DFT results

Hf4ZrTiS2Se10 (space group P1) by DFT-LDA (remark: doubtful: it includes the strain energy of another functional's geometry) => Hf$_{2}$TiSSe$_{5}$–Hf$_{2}$ZrSSe$_{5}$ mixing energy (Cm endmembers as reference) 1.454 meV/atom